First-principles data

WC gives ordered In0.5Al0.5P0.5Sb0.5 (space group Pmm2) ((010)-plane biaxial strain: +0.75%) a calculated smallest valence-to-conduction band gap at the same k-point of 0.231 eV.